Computed values

Within MACE-MPA-0 (machine-learned potential), In3BN4 (space group P-43m) is found to have a volume of 12.6 Å³/atom.

Ni4YGe (space group Cmmm) was studied in DFT (PBEsol), where its volume equals 13.5 Å³/atom.